BEEF-vdW on rescaled rev-vdW-DF2 geometries predicts that the Al-terminated NiAl(100) slab with one Sn atom substituted for Al in its uppermost atomic plane (remark: the same calculation in rev-vdW-DF2 missed its lab check on pure metals) has a ΔE_seg (this site minus the equivalent site at 5.7 Å depth) of -2.03 eV. r2SCAN (VASP) predicts that O on As's site at the coherent twin boundary on (111) in GaAs [F-43m] (a rotation twin, charge +1) (remark: not checked against measurements; uncertain by about 0.005 eV from the potential step across the fault) has a dopant segregation energy at the site closest to the fault plane, taken from the side of the polar fault with the lower dopant energy, negative values meaning segregation is favored of -0.051 eV. RPBE on rescaled rev-vdW-DF2 geometries predicts that Ta substituting for one Si atom at a depth of 0.4 Å in Sc-terminated ScSi(010) (lattice parameters c < a < b) (remark: the same calculation in rev-vdW-DF2 missed its lab check on pure metals; reference state: run without spin, though it may be magnetic) has a ΔE_seg (this site minus the equivalent site at 5.4 Å depth) of -0.23 eV. r²SCAN gives La on Pt's site at the top of the slip by 1/6[11-2] on (111) in Pt [Fm-3m] (remark: not checked against measurements) an E_seg at the site nearest the fault plane, negative for binding of -0.540 eV and a change in fault energy per 1% of sites, estimated for a dilute random solid solution of -32.3 mJ/m².